Compound & Space group & Theory & Computed direct gap E$_{g}$^dir [eV] \\
\hline
O$_{12}$P$_{4}$Ti & C2/c, monoclinic & DFT-r2SCAN & 2.46 \\
CoF$_{4}$Mg & I$\bar{4}$2m, tetragonal & DFT-HSE06 & 5.53 \\